(111) facet of CaF₂, top Ca atom (originally bonded to 7 F) carrying 2 Br (the surface has 2 F fewer), surface unit cell of 1.52 nm² by r²SCAN+rVV10 (remark: a state may be metastable) -> Bader charge on Ca 1.65 e, Q_Bader(ligands, total) -1.58 e, outward movement of the Ca atom 0.04 Å, length of the shortest bond between Ca and a surface atom 2.27 Å, number of surface atoms still bonded to the Ca atom 5
β-Si3N4(0001) with 6.0 NH2 and 6.0 NH per nm², reaction Ta-N-H* + TiCl4 → Ta-N-TiCl3* + HCl (next cycle's ligand exchange; following N-H* + TaCl5 → N-TaCl4* + HCl and then N-TaCl4* + NH3 → N-TaCl3(NH2)* + HCl and then N-TaCl3(NH2)* + NH3 → N-TaCl2(NH2)2* + HCl and then N-TaCl2(NH2)2* + NH3 → N-TaCl(NH2)3* + HCl and then N-TaCl(NH2)3* + NH3 → N-Ta(NH2)4* + HCl; the grafted Ta is bonded to one NH of the surface), 1.50 nm² cell by r²SCAN+rVV10 (remark: the saddle covers only a later part of the step) -> calculated energy gap of the thin slab including surface states at the reaction's saddle point 1.10 eV
monoclinic ZrO2 (space group P21/c), Mg on Zr's site next to N on O's site, charge 0, spin 1/2, on the O site with 3 Zr at a mean 2.09 Å, about C1 symmetry by PBEsol on HSE06 geometries -> summed spin population Σρ(Mg) 0.01 electrons, summed spin population Σρ(N) 0.63 electrons, summed spin population Σρ(O) 0.34 electrons, summed spin population Σρ(Zr) 0.02 electrons
non-crystalline SiOₓ of composition x = 1.75 (Si₄₀O₇₀ cell), one NH3 molecule, at one cell's bottleneck, in a ring of 8 Si and 8 O atoms, centred 2.12 Å from the nearest atom of the undisturbed glass, closest contact H to O 2.26 Å by PBE0-D3(BJ) on r²SCAN+rVV10 geometries (remark: not checked against measurements; the glass is a bond-switching model) -> activation energy for permeation, from the gas phase to the top of the easiest path through the glass 0.65 eV, Ea for diffusion (highest transition state on the easiest route through the glass vs. the most stable site) 1.32 eV
amorphous In-Ga-Zn-O (In:Ga:Zn = 10:1:1), In atom (bonded to 4 O; to 5 O without the defect; 2.76 Å from the defect) at interstitial H (charge +1; as a hydroxyl; nearest metals In at 2.6 Å, In at 2.6 Å, Zn at 2.7 Å, In at 2.8 Å and In at 3.3 Å) by r2SCAN (remark: not checked against measurements; a learned potential made the glass; without the cell's charged background, about 0.2 eV higher per unit of positive charge; with the core hole its sign may differ) -> In 1s binding energy shift in the initial-state approximation, relative to the In mean in the pristine film 0.44 eV, In 1s binding energy shift without final-state effects, relative to the same atom in the absence of the defect 0.27 eV
indium gallium oxide (amorphous, 1 In per 1 Ga), O atom (bonded to 1 In and 2 Ga; to 3 Ga without the defect; 3.94 Å from the defect) at an O vacancy holding one H (charge -1; as H on metal; the missing O was bonded to 1 In and 2 Ga; nearest metals Ga at 1.7 Å, In at 2.0 Å, Ga at 3.0 Å, Ga at 3.5 Å and Ga at 3.5 Å) by HSE06 on r²SCAN geometries (remark: such values missed their lab check; a learned potential made the glass; it may ionize in a larger cell; metals trap two of the electrons, and in HSE06 such forms are almost never as stable as charge +1; includes a lasting rearrangement of the glass) -> ¹⁷O NMR quadrupolar coupling parameter C_Q 4.17 MHz
amorphous In-Ga-Zn-O (In:Ga:Zn = 1:2:1), O atom (bonded to 2 Ga and 1 Zn; 2.70 Å from the defect) at an O vacancy holding one H (charge +1; as H on metal; the missing O was bonded to 1 In and 2 Zn; nearest metals Zn at 1.9 Å, In at 1.9 Å, Zn at 1.9 Å, Ga at 3.5 Å and Ga at 3.7 Å) by r2SCAN (remark: not checked against measurements; a learned potential made the glass; includes a lasting rearrangement of the glass; without the cell's charged background, about 0.2 eV higher per unit of positive charge; with the core hole its sign may differ) -> O 1s binding energy shift in the initial-state approximation, relative to the O mean in the pristine film 0.81 eV, O 1s binding energy shift without final-state effects, relative to the same atom in the absence of the defect 0.09 eV
amorphous In-Ga-Zn-O (In:Ga:Zn = 1:4:1), Zn atom (bonded to 4 O; 3.17 Å from the defect) at an O vacancy holding two H (charge 0; as two H on metals; the missing O was bonded to 1 In, 1 Ga and 1 Zn; nearest metals Zn at 2.1 Å, Ga at 2.2 Å, In at 2.6 Å, Ga at 2.8 Å and Zn at 3.1 Å) by r2SCAN (remark: such values missed their lab check; a learned potential made the glass) -> zinc-67 quadrupolar coupling C_Q 30.9 MHz, asymmetry ηQ of the quadrupole coupling tensor 0.44
cubic zinc(II) sulfide, P atom occupying a S lattice site (P_S), charge +3, C1 symmetry, local vibrational mode: the 3rd highest of 4 found about its light atoms, mostly of atoms other than the defect's P, in a phonon gap by PBEsol at r²SCAN's lattice (remark: its lab check passed, but had no case like this; the defect has a further local mode, which wasn't calculated; the cell may be too small) -> vibrational wavenumber in the harmonic approximation using a cell with 64 sites and a single k point 261 cm-1
adsorbed Al atom on suspended monolayer SnSe with the puckered, black-phosphorus-like structure by dielectric-dependent range-separated hybrid r²SCAN (remark: one charge is never the lowest in HSE06 (negative U); such values missed their lab check) -> E(+/0) - E_VBM 1.53 eV, E_CBM - E(+/0) 0.66 eV, vacuum-referenced (+1/0) charge transition level -3.56 eV, E(0/-) - E_VBM 1.45 eV, E_CBM - E(0/-) 0.74 eV, vacuum-referenced (0/-1) charge transition level -3.63 eV
indium zinc oxide (amorphous, 2 In per 1 Zn), O atom (bonded to 3 In and 1 Zn; 3.03 Å from the defect) at an O vacancy (charge +2; the missing O was bonded to 4 In; nearest metals In at 2.3 Å, In at 2.4 Å, In at 2.5 Å, In at 2.8 Å and Zn at 3.4 Å) by r2SCAN (remark: not checked against measurements; a learned potential made the glass; without the cell's charged background, about 0.2 eV higher per unit of positive charge; with the core hole its sign may differ) -> O 1s binding energy shift in the initial-state approximation, relative to the O mean in the pristine film 0.17 eV, O 1s binding energy shift without final-state effects, relative to the same atom in the absence of the defect 0.17 eV
Al(N(CH₃)₂)F₂/RuAl(110) (Al/Ru-terminated) by r²SCAN+rVV10//rev-vdW-DF2 (remark: the same calculation in rev-vdW-DF2 missed its lab check; the slab's lower magnetic state isn't used) -> energy of adsorption (negative = exothermic) -2.60 eV, formation energy E_f with respect to solid aluminum and gaseous CH₄, NH₃, HF and H₂ -3.39 eV